* Ba2Mn3Sb2O2 in No. 139, isolated Co solute atom: r2SCAN (remark: it replaces Mn) ΔH_sol at saturation 1.26 eV, solute misfit volume -9.7 Å³ per solute atom, solute magnetic moment 1.8 μ_B
* Nb4N5 in No. 87, isolated Al solute atom: r2SCAN (remark: it replaces Nb) ΔH_sol at saturation 1.07 eV, solute misfit volume -3.3 Å³ per solute atom
* 1T-VSe2 in P-3m1, dilute Cu solute: r2SCAN+rVV10 (remark: it replaces V) ΔH_sol at saturation 0.99 eV, solute misfit volume 3.8 Å³ per solute atom
* Nb3Si2 in No. 127, isolated As solute atom: r2SCAN (remark: it replaces Si) ΔH_sol at saturation 0.97 eV, solute misfit volume 2.1 Å³ per solute atom
* delta-dinickel silicide, isolated Co solute atom: r2SCAN (remark: it replaces Ni) ΔH_sol at saturation -0.04 eV, solute misfit volume -0.6 Å³ per solute atom
* A15 niobium-germanium, isolated Ta solute atom: r2SCAN (remark: it replaces Ge) ΔH_sol at saturation -0.96 eV, solute misfit volume 4.1 Å³ per solute atom
* CuAu-I-type platinum manganese, isolated Mg solute atom: r2SCAN (remark: it replaces Mn) ΔH_sol at saturation 0.16 eV, solute misfit volume 1.5 Å³ per solute atom
* Co3NiSi8 in No. 221, isolated Ga solute atom: r2SCAN (remark: it replaces Si) ΔH_sol at saturation 0.46 eV, solute misfit volume 3.3 Å³ per solute atom, binding energy E_b of the most strongly bound adjacent solute–vacancy pair 0.40 eV